{"formula": "C6H7Br2NO", "sg": "P21/c", "xc": "r2SCAN+rVV10 shifted to the HSE06 gap", "long-wavelength refractive index": 1.69, "optical dielectric constant": 2.85, "index of refraction n for 589 nm light": 1.71, "Δn (long-wavelength limit)": 0.164, "Δn at 589 nm": 0.176, "Vd": 44}
{"formula": "PuK₅F₉", "sg": "Cmc2₁, No. 36", "xc": "r2SCAN+U", "ΔE_hull [meV/atom]": 0.0, "ρ_calc [g/cm3]": 3.95}
{"formula": "SnCu₂S₃", "sg": "Cmc2₁, No. 36", "xc": "r2SCAN", "electronic density of states N(EF) with SO coupling [per eV per atom]": 0.003}
{"formula": "VCaRbBr₆", "sg": "P312, No. 149", "xc": "HSE06", "computed smallest direct band-gap energy Eg,dir [eV]": 2.75}
{"formula": "Ru₂GeAs", "sg": "Pmc2₁, No. 26", "xc": "r2SCAN", "average interband dielectric loss factor ε″ over the 800–2500 nm band": 16}
{"formula": "RhMn₃P₂", "sg": "Pmc2₁, No. 26", "xc": "r2SCAN", "remark": "metallic, and in good metals electrons carry most of the heat", "K/μ": 1.88, "longitudinal acoustic velocity [km s⁻¹]": 5.19, "shear sound velocity [km s⁻¹]": 2.89, "mean sound velocity vm [km s⁻¹]": 3.22, "Debye temperature θD [K]": 404, "lower limit of lattice thermal conductivity [W m⁻¹ K⁻¹]": 1.1}
{"formula": "RhIrZnSn", "sg": "F-43m", "xc": "r2SCAN", "CIE L*": 75, "CIELAB a*": -4, "CIELAB yellow-blue coordinate b*": 4, "CIELAB chroma C*": 6}
{"formula": "PtNiCo₂", "sg": "I4̄m2, No. 119", "xc": "r2SCAN", "magnetic moment per atom [Bohr magnetons per atom]": 1.26}
{"formula": "TmFe4B", "sg": "P6/mmm", "xc": "r2SCAN", "worst-axis ρ0λ [×10⁻¹⁶ Ω m²]": 23.2, "spin polarisation of the current [%]": 56}
{"formula": "Pt₂Ni₂V", "sg": "C2/m, No. 12", "xc": "r2SCAN", "Ni NQCC (absolute value) [MHz]": 6.35, "highest pure quadrupole resonance frequency of nickel [MHz]": 3.60}
{"formula": "ordered YMg₀.₅Zn₁.₅Ga₂", "sg": "P4̄m2, No. 115", "xc": "r2SCAN", "σ_abs/V for a small spherical nanoparticle in water at λ = 400–700 nm [μm²/μm³]": 13, "σ_abs/V for a small spherical nanoparticle in water at λ = 700–1350 nm [μm²/μm³]": 4.3}
{"formula": "Ga₄PdMg₅", "sg": "P4/mmm, No. 123", "xc": "r2SCAN", "PDOS(EF) of palladium 4d orbitals per eV per atom of Pd": 0.16, "PDOS(EF) of gallium 4s orbitals per eV per atom of Ga": 0.11, "PDOS(EF) of gallium 4p orbitals per eV per atom of Ga": 0.44}